DFT results

1. C₄H₈AgNO₄S₂ (P2₁/c): r²SCAN+rVV10 theoretical least direct gap 2.70 eV